DFT results

Crystal	Space group	Functional	D(E) averaged from about 0.4 eV below to about 0.4 eV above EF [states/eV per atom]
Hf2SiPTe2	P-4m2	HSE06+D3(BJ)	0.192
monoclinic Ba4PtP	P2/m, No. 10	WC	0.740